At the r2SCAN level, a Ga vacancy near the interface of HfO2 on GaAs(110) (3.3 Å into the GaAs from interface 2, the lower (110) face of GaAs against HfO2, at a site bonded to 4 As) (remark: one site in one model; the same calculation in HSE06 missed its lab check) shows a trap energy E_T − E_V for the -2/-3 transition, with respect to the GaAs valence band of 0.48 eV.
At the TASK level, an H-decorated O vacancy near the Al2O3 interface on the As-terminated GaAs(001) surface (1.8 Å into the amorphous Al2O3 from interface 1, the upper As-terminated (001) face of GaAs against Al2O3) (remark: one site in one model; one charge is only metastable; its depth differs with its charge; the same calculation in HSE06 missed its lab check) shows a trap energy E_T − E_V for the 0/-1 transition, with respect to the GaAs valence band of -1.05 eV.